DFT results

r²SCAN+SOC run on Pd3Pt6ScY2 (C2/m), (010) plane strained biaxially by +1.5% finished: DOS near EF (about ±0.4 eV) = 0.672 states/eV per atom, E(ε) − E(0) = 7.000 meV atom⁻¹, mean in-plane stress σ∥ (positive = tensile) = 4.429 GPa
r²SCAN run on MgCa5 (P4/mmm) finished: DOS near EF (about ±0.4 eV) = 0.989 states/eV per atom
vdW-DF3-opt1 run on CoV (P2/m) finished: DOS near EF (about ±0.4 eV) = 0.966 states/eV per atom
GGA-PBEsol run on PbSn2Ta9 (C2/m), (100) plane strained biaxially by -3.6% finished: DOS near EF (about ±0.4 eV) = 0.920 states/eV per atom, E(ε) − E(0) = 22.45 meV atom⁻¹
DFT-LDA run on ordered La5Mg0.5Cd0.5 (I4/mmm) finished: DOS near EF (about ±0.4 eV) = 1.341 states/eV per atom
r²SCAN+D3(BJ) run on Zn2TeCl2 (C2/m) finished: DOS near EF (about ±0.4 eV) = 0.113 states/eV per atom
r²SCAN run on LaZr3Al8 (P3m1) finished: DOS near EF (about ±0.4 eV) = 0.386 states/eV per atom
mBEEF run on NbTaC (Cm) finished: DOS near EF (about ±0.4 eV) = 0.405 states/eV per atom, ΔH_mix relative to Nb2C (P-31m) and Ta2C (P-31m) = -2.622 meV atom⁻¹
PBEsol+SOC run on Fe2O3 (R-3c) finished: DOS near EF (about ±0.4 eV) = 0.823 states/eV per atom, maximum site-projected spin moment = 0.945 μB, magnitude of the largest atomic orbital magnetic moment = 0.044 μB; vs expt.: ordered moment = 5 μB (α, corundum, for Fe)
DFT-LDA run on Au2CaSrSb2 (Cm) finished: DOS near EF (about ±0.4 eV) = 0.305 states/eV per atom
DFT-LDA run on Hf3WSe8 (P-6m2) finished: DOS near EF (about ±0.4 eV) = 0.255 states/eV per atom
AM05 run on Ti2FeCoAl8 (I4/mmm), on the lattice of Mn2FeCoAl8 finished: DOS near EF (about ±0.4 eV) = 0.504 states/eV per atom, spin polarization around the Fermi energy = 7.40 %, maximum site-projected spin moment = 0.545 μB
PBEsol+SOC run on AuAg2Ti (Fmmm) finished: DOS near EF (about ±0.4 eV) = 1.071 states/eV per atom, maximum site-projected spin moment = 0.561 μB, magnitude of the largest atomic orbital magnetic moment = 0.033 μB
optB88-vdW run on Ag3Sn (Pm-3m) finished: DOS near EF (about ±0.4 eV) = 0.327 states/eV per atom
AM05 run on MnP-type PtGe finished: DOS near EF (about ±0.4 eV) = 0.279 states/eV per atom
MS1 run on Mo2RuAl3 (P63/mmc) finished: DOS near EF (about ±0.4 eV) = 0.527 states/eV per atom
PBEsol+SOC run on Pd2Au3Ni3 (C222) finished: DOS near EF (about ±0.4 eV) = 1.376 states/eV per atom, maximum site-projected spin moment = 0.661 μB, magnitude of the largest atomic orbital magnetic moment = 0.070 μB
DFT-LDA run on Fe2CoGe (C2/m) finished: DOS near EF (about ±0.4 eV) = 1.204 states/eV per atom, spin polarization around the Fermi energy = -57.22 %, maximum site-projected spin moment = 2.210 μB
r²SCAN+D3(BJ) run on ordered TiS1.5Se0.5 (P-3m1) finished: DOS near EF (about ±0.4 eV) = 0.192 states/eV per atom
DFT-LDA run on Sn4Ge2Si3C3 (Cm) finished: DOS near EF (about ±0.4 eV) = 0.202 states/eV per atom
r²SCAN run on GaIn3Sb2As6 (P3m1) finished: DOS near EF (about ±0.4 eV) = 0.157 states/eV per atom
AM05 run on Al3NiCo2 (P4/mmm) finished: DOS near EF (about ±0.4 eV) = 0.547 states/eV per atom
GGA-PBEsol run on V3Mn6Al2Ga (Immm) (remark: doubtful) finished: DOS near EF (about ±0.4 eV) = 0.696 states/eV per atom, spin polarization around the Fermi energy = -72.62 %, GH = 105.5 GPa, Young's modulus E in the Hill approximation = 271.2 GPa, highest zone-center phonon frequency of the computed cell = 392.7 cm-1, maximum site-projected spin moment = 1.350 μB
GGA-PBEsol run on Ga3Hf4Si5 (Cm) finished: DOS near EF (about ±0.4 eV) = 0.330 states/eV per atom, GH = 93.94 GPa, Young's modulus E in the Hill approximation = 227.8 GPa, νH = 0.212, isotropic aggregate VP = 5.359 km/s, transverse acoustic velocity vT in polycrystalline form = 3.239 km/s